Simulation summary

| formula | system | theory | remark | energy barrier with respect to the adsorbed state [eV] |
|---|---|---|---|---|
| bare TiN(100) surface | reaction MoCl5 → MoCl4* + Cl* at a full inhibitor layer of octylphosphonic acid (bound by OctPO3H2 → PC8H18O3* + ½ H2; 5.0 per nm²), 1.78 nm² cell | optB88-vdW//r2SCAN+rVV10 | not checked against measurements; an unconfirmed saddle; the adsorbed precursor is ionized, so this holds only at about one per cell | 1.16 |